LDA gives TiSiO4 in P2 (+2% biaxial strain in the (010) plane) a theoretical Eg of 3.6 eV.
PBEsol gives Ni3Fe in Pmmn (+4.5% shear strain between [100] and [001]) a theoretical Eg of 0.0 eV.